Simulation summary

- Ti3SiC2 in P63/mmc, interstitial O, another low site, O next to 3 Si and 2 Ti, 1.77 Å from the nearest ideal Si site: r2SCAN+rVV10 on rescaled r2SCAN geometries (remark: not checked against measurements; the lowest interstitial has a host atom off its site, which may take a high barrier to reach) ΔE vs. r2SCAN ground-state site (O coordinated by 6 Ti, off-site host C), excl. ZPE 0.03 eV
- HfB2 in No. 191, Cl in an interstitial position (Cl_i), another low-energy site, Cl with 1 B and 3 Hf neighbors, 1.28 Å from the nearest ideal B lattice position: r2SCAN+rVV10 on rescaled r2SCAN geometries (remark: not checked against measurements) energy relative to the most stable r2SCAN site (Cl with 2 B neighbors) excluding zero-point energy 0.20 eV